Computed values

Formula & Symmetry & Method & Result & experimental value \\
\hline
HfCo$_2$Be & Fm$\bar{3}$m & r²SCAN & density 10.31 g/cm³; energy above competing phases 152 meV/atom; cohesive energy 5.10 eV/atom; states at Fermi level 0.30 per eV per atom & - \\
Cs3NaPb4 & Cmcm & PBE & density 5.54 g/cm³; energy above competing phases -18 meV/atom; cohesive energy 2.13 eV/atom & - \\
Li$_2$CuSiO$_4$ & I$\bar{4}$2m & PBE & density 3.40 g/cm³; energy above competing phases 59 meV/atom; cohesive energy 4.96 eV/atom & - \\
SrNi$_2$Ga$_3$ & P6/mmm & r²SCAN & density 6.85 g/cm³; energy above competing phases 111 meV/atom; cohesive energy 3.66 eV/atom; states at Fermi level 0.68 per eV per atom & - \\
KNaBe$_2$P$_2$ & P2$_1$/m & r²SCAN & density 1.83 g/cm³; energy above competing phases 63 meV/atom; cohesive energy 3.24 eV/atom & - \\
CaSc$_2$Si$_2$ & I4/mmm & r²SCAN & density 2.73 g/cm³; cohesive energy 4.44 eV/atom; states at Fermi level 0.63 per eV per atom & - \\
FeMoO3 & R3c & r2SCAN+U & density 5.96 g/cm³; energy above competing phases 26 meV/atom & - \\
KLi$_2$P & Pmmn & PBE & density 1.59 g/cm³; energy above competing phases -8 meV/atom; cohesive energy 2.46 eV/atom & - \\
CsAuS & Cmcm & r2SCAN+rVV10 & density 6.21 g/cm³; energy above competing phases -37 meV/atom; cohesive energy 3.45 eV/atom & - \\
Nb$_2$AsTe$_2$ & P$\bar{3}$m1 & r2SCAN+D4 & density 7.28 g/cm³; energy above competing phases 24 meV/atom; states at Fermi level 0.66 per eV per atom & - \\
HfFeP & Pnma & PBE & density 10.74 g/cm³; energy above competing phases -114 meV/atom; cohesive energy 5.97 eV/atom; states at Fermi level 0.81 per eV per atom & - \\
arsenic tritelluride (As$_2$Te$_3$) & Cm & rev-vdW-DF2 & density 5.97 g/cm³; energy above competing phases 62 meV/atom & As2Te3 (monoclinic, C2/m): density = 6.25 g/cm³ \\
K$_2$RuH$_6$ & Fm$\bar{3}$m & r²SCAN & density 2.17 g/cm³; energy above competing phases 245 meV/atom; cohesive energy 2.47 eV/atom & - \\
Nb$_2$N$_3$ & Pnma & PBEsol & density 7.72 g/cm³; states at Fermi level 0.26 per eV per atom & - \\
ErP & Fm-3m & r²SCAN & density 7.48 g/cm³; states at Fermi level 0.08 per eV per atom & density = 7.472 g/cm³ (X-ray) \\
lead(II) iodide (PbI$_2$) & I4/mmm & PBE & density 5.87 g/cm³; energy above competing phases 166 meV/atom; cohesive energy 2.36 eV/atom & PbI2 (2H, P-3m1): density = 6.16 g/cm³; PbI2 (P-3m1): cohesive energy = 1.97 eV per atom \\
FeThS$_3$ & Cmcm & r²SCAN & density 6.39 g/cm³; cohesive energy 5.47 eV/atom & - \\
WCoP2 & P63/mmc & PBE & density 9.53 g/cm³; energy above competing phases -27 meV/atom; cohesive energy 5.63 eV/atom; states at Fermi level 0.51 per eV per atom & - \\
LiTiVO$_5$ & Aem2 & r²SCAN & density 3.22 g/cm³; energy above competing phases 52 meV/atom; cohesive energy 5.92 eV/atom & - \\
orthorhombic sodium perchlorate & - & optB86b-vdW & density 2.53 g/cm³; energy above competing phases 92 meV/atom & density = 2.499 g/cm³ \\
K$_2$AuAs & Cmcm & r²SCAN & density 4.93 g/cm³; energy above competing phases -56 meV/atom; cohesive energy 2.63 eV/atom & - \\
LaUN$_2$ & R$\bar{3}$m & PBE & density 10.46 g/cm³; energy above competing phases -47 meV/atom; cohesive energy 6.61 eV/atom; states at Fermi level 1.38 per eV per atom & - \\
BaAg$_2$O$_4$ & Fmmm & r²SCAN & density 5.73 g/cm³; energy above competing phases 85 meV/atom; cohesive energy 3.72 eV/atom & - \\
TlBa$_2$NbO$_6$ & C2/m & r²SCAN & density 7.41 g/cm³; energy above competing phases -28 meV/atom; cohesive energy 5.57 eV/atom & - \\